Compound  Symmetry  Functional  ΔH_f [eV/atom]
monoclinic MoTi3Si4  #6  SevenNet-l3i5 (machine-learned potential)  -0.71